Calculated properties

Task: estimate the r2SCAN result for MoPd5 in Cmmm.
Answer: G 82.7 GPa, elastic modulus 218 GPa, lateral contraction ratio ν 0.32, density 11.6 g cm⁻³, B 199 GPa and universal anisotropic index 0.44

Task: estimate the r2SCAN result for Ca2Rh2Sn in Immm.
Answer: G 31.9 GPa, elastic modulus 84.4 GPa, lateral contraction ratio ν 0.32, density 6.11 g cm⁻³, B 74.8 GPa and universal anisotropic index 0.63

Q: What does r2SCAN give for La2Fe2Ge2C in C2/m, no. 12?
A: The G is 49.9 GPa, the elastic modulus is 124 GPa, the lateral contraction ratio ν is 0.25, the density is 6.80 g cm⁻³, the B is 77.8 GPa and the universal anisotropic index is 1.1.

Task: estimate the r2SCAN+rVV10 result for Ba3NiAu in C2/m, no. 12.
Answer: G 8.3 GPa, elastic modulus 21.2 GPa, lateral contraction ratio ν 0.27, density 5.64 g cm⁻³, B 14.0 GPa and universal anisotropic index 0.86

Task: estimate the r2SCAN result for Zr2NbGe6 in C222, no. 21.
Answer: G 101 GPa, elastic modulus 241 GPa, lateral contraction ratio ν 0.19, density 7.54 g cm⁻³, B 130 GPa and universal anisotropic index 0.13

Q: What does r2SCAN give for Mn5Ga in Cmmm, no. 65?
A: The G is 54.5 GPa, the elastic modulus is 134 GPa, the lateral contraction ratio ν is 0.23, the density is 6.51 g cm⁻³, the B is 83.1 GPa and the universal anisotropic index is 1.6.

Q: What does r2SCAN+U give for buetschliite-type K2Mn(SeO3)2?
A: The G is 25.5 GPa, the elastic modulus is 66.1 GPa, the lateral contraction ratio ν is 0.30, the density is 3.78 g cm⁻³, the B is 52.3 GPa and the universal anisotropic index is 1.5.

Task: estimate the r2SCAN+U+rVV10 result for scacchite (manganese(II) chloride).
Answer: G 13.0 GPa, elastic modulus 33.1 GPa, lateral contraction ratio ν 0.27, density 3.05 g cm⁻³, B 21.1 GPa and universal anisotropic index 2.6
Measurements on it find a density of 2.977 g/cm³ (scacchite, 298 K, specific gravity) and a bulk modulus of 17.8 GPa.

Task: estimate the r2SCAN+U result for paraelectric hexagonal yttrium manganite in P63/mmc, no. 194.
Answer: G 78.1 GPa, elastic modulus 203 GPa, lateral contraction ratio ν 0.30, density 5.10 g cm⁻³, B 171 GPa and universal anisotropic index 0.32
When YMnO3 (hexagonal, P63cm) is measured, the density is 5.14 g/cm³ (single crystal).

Q: What does r2SCAN+U give for Mg6FeVO8 in Cmmm, no. 65?
A: The G is 103 GPa, the elastic modulus is 258 GPa, the lateral contraction ratio ν is 0.25, the density is 4.13 g cm⁻³, the B is 171 GPa and the universal anisotropic index is 0.68.

Q: What does r2SCAN give for LaIr2SnSb in P4/nmm, no. 129?
A: The G is 43.9 GPa, the elastic modulus is 119 GPa, the lateral contraction ratio ν is 0.36, the density is 11.7 g cm⁻³, the B is 141 GPa and the universal anisotropic index is 0.23.

Task: estimate the r2SCAN result for MoCoP in Pnma, no. 62.
Answer: G 131 GPa, elastic modulus 338 GPa, lateral contraction ratio ν 0.29, density 8.61 g cm⁻³, B 265 GPa and universal anisotropic index 0.20